Computed values

Crystal, Symmetry, Case, Functional, Result
monoclinic AsOF, Cc, under biaxial strain of +3% in the (100) plane, r2SCAN meta-GGA, electron effective mass 0.89 m0
orthorhombic InAu₂Co, Pmmm, -, DFT-LDA, density of states within about 0.4 eV of the Fermi energy 0.765 states/eV per atom; DOS spin polarization near E_F -13.96 %; largest local spin magnetic moment μ_spin 0.169 Bohr magnetons